Computed values

ZrGa2Al3 [C2/c, no. 15] by hybrid DFT (HSE06) (remark: doubtful: it includes the strain energy of another functional's geometry) => heat of formation -0.32 eV per atom
Mg2YSc3Pd6 [I4mm, no. 107] by DFT (PBEsol) => heat of formation -0.82 eV per atom
post-perovskite magnesium metasilicate by DFT (r2SCAN) => heat of formation -2.87 eV per atom [lab value: Mg2Si2O6 (enstatite, Pbca): formation enthalpy -3089.4 kJ/mol (298 K)]
Sc4AlInN6 [Cmmm, no. 65] by PET-OMat-S+D3(BJ) (machine-learned potential) => heat of formation -1.54 eV per atom
ZrVSe4 [P21, no. 4] by DFT (PBEsol) => heat of formation -0.86 eV per atom
TaMn3Cr2 [Cmmm] by PET-OMat-S (machine-learned potential) => heat of formation 0.00 eV per atom
PtNi2Te3SeS2 [P1, no. 1] by SOGGA11 (remark: doubtful: it includes the strain energy of another functional's geometry) => heat of formation -0.23 eV per atom
V3Mn2ReCo3Pt3 [P-1, no. 2] by DFT (r2SCAN) (remark: doubtful) => heat of formation -0.35 eV per atom
Zn5S2SeTe2 [R3m, no. 160] by DFT (PBEsol) => heat of formation -0.57 eV per atom
In2BiSe4 [Imma, no. 74] by DFT (PBEsol) => heat of formation -0.39 eV per atom
Ag2CuInS4 [I-4] by PET-OMAD-S (machine-learned potential) => heat of formation -0.22 eV per atom
LiSb3O4Cl2 [Amm2, no. 38] by SevenNet-0 (machine-learned potential) => heat of formation -1.44 eV per atom